{"compound": "ordered AlAs0.25Sb0.75(11-20) surface", "space_group": "#156", "system": "6.4 Å thick", "method": "HSEsol", "electron affinity [eV]": 4.37}
{"compound": "Al2CoNi2(0001) surface", "space_group": "#166", "system": "9.7 Å thick", "method": "DFT-r2SCAN", "computed band gap [eV]": 0.00}
{"compound": "Y6CoCu5", "space_group": "C2/m", "system": "Ni substituting for Cu (site 2 of 3), 1 in 10", "method": "DFT-PBEsol", "density of states within about 0.4 eV of the Fermi level [states/eV per atom]": 0.719}
{"compound": "SrMoGeO5", "space_group": "C2/c", "system": "neutral Ge vacancy, 32-atom cell", "method": "DFT-PBEsol", "remark": "doubtful", "net spin moment of the cell [μB]": 0.000}